Computed values

r²SCAN gives strontium indium nitride (Sr4In2N) in I41/amd a mean interband ε2 from 800 to 2500 nm of 12. r²SCAN predicts that the Ta-Mo-Sn compound Ta6Mo5Sn in Immm has a mean interband ε2 from 800 to 2500 nm of 47. r²SCAN predicts that the Sc-Ti-Rh compound ScTi2Rh3 in P4/mmm has a mean interband ε2 from 800 to 2500 nm of 32. r²SCAN predicts that lanthanum iridium platinum silicide (La2IrPt3Si4) in P-4m2 has a mean interband ε2 from 800 to 2500 nm of 24. r²SCAN predicts that the Mg-Ag-Zn compound MgAg6Zn5 in Immm has a mean interband ε2 from 800 to 2500 nm of 9.0. r²SCAN predicts that Hf2ZrNi2AuZn3 in Amm2 has a mean interband ε2 from 800 to 2500 nm of 29. r²SCAN predicts that yttrium rhodium iridium boride (Y2Rh2Ir3B4) in Fmmm has a mean interband ε2 from 800 to 2500 nm of 23. r²SCAN gives the Pd-Au-Sn compound PdAu6Sn in Amm2 a mean interband ε2 from 800 to 2500 nm of 45. r²SCAN predicts that Sc6GeAs3P2 in C2/m has a mean interband ε2 from 800 to 2500 nm of 19. r²SCAN gives yttrium vanadium boride (YVB4) in Pbam a mean interband ε2 from 800 to 2500 nm of 26. r2SCAN+rVV10 predicts that tin iridium telluride (SnIrTe4) in C2/m has a mean interband ε2 from 800 to 2500 nm of 21. r²SCAN gives Y2NbPt9 in P4/mmm a mean interband ε2 from 800 to 2500 nm of 22. r²SCAN predicts that Sr2Pd6GeBi in C2/m has a mean interband ε2 from 800 to 2500 nm of 27. r²SCAN predicts that calcium nickel zinc silicide (CaNiZnSi2) in I-4m2 has a mean interband ε2 from 800 to 2500 nm of 21. r²SCAN predicts that the Hf-Pd-Au compound Hf2Pd4Au3 in C2/m has a mean interband ε2 from 800 to 2500 nm of 23. r²SCAN gives the Ni-Ru-Zn-Ga compound NiRuZnGa in Pmmm a mean interband ε2 from 800 to 2500 nm of 23. r²SCAN gives the Sc-Hf-Co compound Sc2HfCo in Pnma a mean interband ε2 from 800 to 2500 nm of 31. r²SCAN gives the V-Cr-Fe compound V5CrFe2 in I4/mmm a mean interband ε2 from 800 to 2500 nm of 40. r²SCAN predicts that Y2Ga3Ge in Pmm2 has a mean interband ε2 from 800 to 2500 nm of 11. r²SCAN predicts that Ca2NiSi2 in C2/m has a mean interband ε2 from 800 to 2500 nm of 17. r²SCAN predicts that La3Y2TaN6 in C2/m has a mean interband ε2 from 800 to 2500 nm of 6.2. r²SCAN gives Y2WCoSi2C in Cm a mean interband ε2 from 800 to 2500 nm of 26. r²SCAN predicts that ScZr3Zn4 in P4/mmm has a mean interband ε2 from 800 to 2500 nm of 28. r²SCAN gives Sc8CP3Se4 in R-3m a mean interband ε2 from 800 to 2500 nm of 3.1. r²SCAN predicts that Sc4Bi2N in I4/mmm has a mean interband ε2 from 800 to 2500 nm of 24. r²SCAN predicts that Ti4GeC2Sb in P-6m2 has a mean interband ε2 from 800 to 2500 nm of 33. r²SCAN gives Hf2Pd3Zn in P4mm a mean interband ε2 from 800 to 2500 nm of 21. r²SCAN predicts that vanadium gallium carbide (V4GaC3) in P63/mmc has a mean interband ε2 from 800 to 2500 nm of 34. r2SCAN+rVV10 predicts that NbNi2TeSe2 in P21/m has a mean interband ε2 from 800 to 2500 nm of 14. r²SCAN gives ZrTaSi2As2 in P4mm a mean interband ε2 from 800 to 2500 nm of 18. r²SCAN predicts that the Hf-Zr-Ni-Ga compound HfZrNi4Ga2 in P-6m2 has a mean interband ε2 from 800 to 2500 nm of 23. r²SCAN gives the V-Rh-Ir compound VRhIr4 in Cmmm a mean interband ε2 from 800 to 2500 nm of 89.